[r2SCAN+rVV10] ordered GeSe0.25S0.75 (P-1), substitutional boron on the germanium site (B_Ge), ordered alloy, Wyckoff position 2i with 2 S and 1 Se neighbors at an average distance of 2.47 Å: boron Bader net charge at a total defect charge of +1 = 1.47 e, boron Bader net charge at a total defect charge of -1 = 0.88 e
[r2SCAN molecular dynamics] MoS2, S PKA, 2H, PKA with 3 Mo neighbours, 150 atoms, T = 0 K, r2SCAN+rVV10 lattice, ≈3° from one bond vector, heading into that neighbour, 3° from the closest bond vector, θc = 47°, passing 0.1 Å from the Mo atom 2.4 Å ahead (remark: not checked against measurements): threshold displacement energy for any permanent damage = 23.7 eV, minimum recoil energy to create a vacancy–interstitial pair of either the recoiling atom or another atom = 23.7 eV
[HISS] O vacancy near the interface of HfO2/SiO2 on Si(001) (model 2), 4.6 Å into the amorphous HfO2 from interface 3, the second interface of SiO2 with HfO2, at a site bonded to 3 Hf, Fermi level at the VBM of Si, against O2 molecules (remark: one site in one model; not converged with the cell's size; not checked against measurements): formation energy (q = +1) = 5.58 eV
[optB88-vdW on rev-vdW-DF2 geometries] uncoated ZrN(100) substrate, ordered monolayer of the amine C8H19N (R-NH2 → RNH2*, R = octyl) (remark: this kind of calculation missed its lab check): surface coverage that minimizes the energy per molecule (out of 3.18, 3.82 and 4.77) = 3.18 molecules/nm²